Computed values

RPBE//rev-vdW-DF2 run on Cu(P(CH3)3)(acac) adsorbed on Al/Cu-terminated η2-CuAl(001) (axes b < c < a), acac: acetylacetonate (remark: the same calculation in rev-vdW-DF2 missed its lab check) finished: Ead (negative = bound) = -1.33 eV, formation energy relative to Cu(s), CH4(g), H2O(g), PH3(g) and H2(g) = 6.79 eV
PBEsol on HSE06 geometries run on A-lanthanum oxide, complex of a hafnium atom occupying a lanthanum lattice site and the oxygen self-interstitial, charge 0, spin 1/2, about Cs symmetry, nucleus: La with 7 O at 2.33 to 2.92 Å, 5.27 Å from the atom with the most spin (remark: this charge is never the stable one; the isotropic part lacks core polarization) finished: ¹³⁹La Fermi contact hyperfine coupling = -5.06 MHz, ¹³⁹La dipolar hyperfine term A_dip (A∥ = A_iso + 2A_dip) = 0.39 MHz